Calculated properties

## CaNi4Si2(001) surface (space group P4_2/mnm), 5.4 Å film
SCAN+rVV10 results
work function: 3.93 eV

## Ta4PtNi(101) surface (space group P4/mcc), 3.9 Å film
WC results
work function: 4.01 eV

## Hf2CSb(11-20) surface (space group R-3m), 10.1 Å film
r2SCAN+rVV10 results
work function: 4.20 eV

## MoPt3(110) surface (space group Pmmm), 9.0 Å film
MS-B86bl results
work function: 5.26 eV